Computed values

Within r2SCAN+U+V (U and V by linear response), α-MnTe (space group P63/mmc) (element: Mn) is found to have a largest moment of an atom by r2SCAN+U+V of 4.62 μB.

FeAl$_2$O$_4$ (space group I4$_1$/amd) (element: Fe) was studied in r2SCAN+U+V (U and V by linear response), where its largest moment of an atom by r2SCAN+U+V equals 3.37 μB.

FeTaO$_4$ (space group I4$_1$md) (element: Fe) was studied in r2SCAN+U+V (U and V by linear response), where its largest moment of an atom by r2SCAN+U+V equals 4.04 μB.

Within r2SCAN+U+V (U and V by linear response), FrMnF$_3$ (space group P6$_3$/mmc) (element: Mn) is found to have a largest moment of an atom by r2SCAN+U+V of 4.27 μB.